First-principles data

[HSE06] AlSb3S2Se4 (Cm, monoclinic): calculated VBM–CBM gap = 1.87 eV
[HSE06] ordered Ti0.5Zr0.5VSi (I4mm, tetragonal) (remark: without LO-TO splitting): ω_max(Γ) = 405 cm⁻¹